We ran a learned potential, harmonic, on a structure that the potential relaxed and DFT didn't on Ca3In (space group Fm-3m) and found that its lowest zone-center optical phonon frequency (MLIP, imaginary shown as negative) is 83 cm⁻¹, its ω_max(Γ) (MLIP, no LO-TO splitting) is 191 cm⁻¹, its lowest cell-doubling zone-boundary phonon frequency (MLIP, imaginary modes shown as negative) is -18 cm⁻¹, its frequency of the most unstable phonon mode with a machine-learned interatomic potential (negative, or 0 if all modes are stable) is -18 cm⁻¹ and its upper limit of the phonon spectrum predicted by an ML potential is 213 cm⁻¹.
We ran PET-MAD, harmonic (on a structure that the potential relaxed and DFT didn't) on K2Na3LiSb2 (space group P-4m2) (element: Li) and found that its lowest zone-center optical phonon frequency (MLIP, imaginary shown as negative) is 64 cm⁻¹, its ω_max(Γ) (MLIP, no LO-TO splitting) is 240 cm⁻¹, its lowest cell-doubling zone-boundary phonon frequency (MLIP, imaginary modes shown as negative) is 33 cm⁻¹, its frequency of the most unstable phonon mode with a machine-learned interatomic potential (negative, or 0 if all modes are stable) is 0 cm⁻¹, its upper limit of the phonon spectrum predicted by an ML potential is 245 cm⁻¹ and its ⟨ωph⟩ (ML potential) is 128 cm⁻¹.
When Li2Ta8Hg3H7 (space group I-4m2) (element: H) is calculated with a learned potential, harmonic, on a structure that the potential relaxed and DFT didn't, the lowest zone-center optical phonon frequency (MLIP, imaginary shown as negative) is 28 cm⁻¹, the ω_max(Γ) (MLIP, no LO-TO splitting) is 1570 cm⁻¹, the lowest cell-doubling zone-boundary phonon frequency (MLIP, imaginary modes shown as negative) is -34 cm⁻¹, the frequency of the most unstable phonon mode with a machine-learned interatomic potential (negative, or 0 if all modes are stable) is -34 cm⁻¹ and the upper limit of the phonon spectrum predicted by an ML potential is 1615 cm⁻¹.
We ran a learned potential, harmonic, on a structure that the potential relaxed and DFT didn't on Na2LiB3O6 (space group C2/c) (element: Li) and found that its lowest zone-center optical phonon frequency (MLIP, imaginary shown as negative) is 80 cm⁻¹, its ω_max(Γ) (MLIP, no LO-TO splitting) is 1597 cm⁻¹, its lowest cell-doubling zone-boundary phonon frequency (MLIP, imaginary modes shown as negative) is 40 cm⁻¹, its frequency of the most unstable phonon mode with a machine-learned interatomic potential (negative, or 0 if all modes are stable) is 0 cm⁻¹, its upper limit of the phonon spectrum predicted by an ML potential is 1613 cm⁻¹ and its ⟨ωph⟩ (ML potential) is 547 cm⁻¹.
When Cs2BaO2 (space group I-42d) (element: Ba) is calculated with PET-OMAD, harmonic, on a structure that the potential relaxed and DFT didn't, the lowest zone-center optical phonon frequency (MLIP, imaginary shown as negative) is 22 cm⁻¹, the ω_max(Γ) (MLIP, no LO-TO splitting) is 371 cm⁻¹, the lowest cell-doubling zone-boundary phonon frequency (MLIP, imaginary modes shown as negative) is -18 cm⁻¹, the frequency of the most unstable phonon mode with a machine-learned interatomic potential (negative, or 0 if all modes are stable) is -18 cm⁻¹ and the upper limit of the phonon spectrum predicted by an ML potential is 377 cm⁻¹.
When CaCu2Al2 (space group I4/mmm) is calculated with a learned potential, harmonic, on a structure that the potential relaxed and DFT didn't, the lowest zone-center optical phonon frequency (MLIP, imaginary shown as negative) is 128 cm⁻¹, the ω_max(Γ) (MLIP, no LO-TO splitting) is 295 cm⁻¹, the lowest cell-doubling zone-boundary phonon frequency (MLIP, imaginary modes shown as negative) is 76 cm⁻¹, the frequency of the most unstable phonon mode with a machine-learned interatomic potential (negative, or 0 if all modes are stable) is 0 cm⁻¹, the upper limit of the phonon spectrum predicted by an ML potential is 311 cm⁻¹ and the ⟨ωph⟩ (ML potential) is 182 cm⁻¹.
When IrSbS (space group Pmn21) (element: Sb) is calculated with a learned potential, harmonic, on a structure that the potential relaxed and DFT didn't, the lowest zone-center optical phonon frequency (MLIP, imaginary shown as negative) is 99 cm⁻¹, the ω_max(Γ) (MLIP, no LO-TO splitting) is 361 cm⁻¹, the lowest cell-doubling zone-boundary phonon frequency (MLIP, imaginary modes shown as negative) is 67 cm⁻¹, the frequency of the most unstable phonon mode with a machine-learned interatomic potential (negative, or 0 if all modes are stable) is 0 cm⁻¹, the upper limit of the phonon spectrum predicted by an ML potential is 362 cm⁻¹ and the ⟨ωph⟩ (ML potential) is 218 cm⁻¹.
We ran a learned potential, harmonic, on a structure that the potential relaxed and DFT didn't on Cs2NaSbSe4 (space group I-42m) and found that its lowest zone-center optical phonon frequency (MLIP, imaginary shown as negative) is 38 cm⁻¹, its ω_max(Γ) (MLIP, no LO-TO splitting) is 260 cm⁻¹, its lowest cell-doubling zone-boundary phonon frequency (MLIP, imaginary modes shown as negative) is 7 cm⁻¹, its frequency of the most unstable phonon mode with a machine-learned interatomic potential (negative, or 0 if all modes are stable) is 0 cm⁻¹, its upper limit of the phonon spectrum predicted by an ML potential is 269 cm⁻¹ and its ⟨ωph⟩ (ML potential) is 113 cm⁻¹.